Formula  Theory  Remark  Separation energy [J/m^2]
Σ11 (113)[1-10] symmetric tilt grain boundary in fluorite CoSi2  RPBE  not checked against measurements; may include another fault beside the boundary; a lower structure may exist  2.60
Σ59 (7-13)[11-2] symmetric tilt grain boundary in CsCl-type RhAl  r2SCAN  not checked against measurements  3.13